{"formula": "wurtzite AlN", "sg": "P63mc", "case": "vanadium (V, which isn't a vacancy) on Al's site, charge 0, spin 1, about C3v symmetry, nucleus: N with 3 Al at 1.88 Å and 1 V at 2.01 Å, 2.01 Å from the atom with the most spin", "xc": "DFT-HSE06", "principal ¹⁴N hyperfine value (smallest in size) [MHz]": -2.46, "principal ¹⁴N hyperfine value (middle in size) [MHz]": -2.46, "principal ¹⁴N hyperfine value (largest in size) [MHz]": -3.78, "core-polarization part of the isotropic ¹⁴N hyperfine coupling [MHz]": -0.07}